With r²SCAN, we obtain for Sr$_{2}$RuCu$_{3}$Ge$_{4}$ (P$\bar{4}$m2) a (ρλ)_max (worst transport axis) of 95.7 ×10⁻¹⁶ Ω m².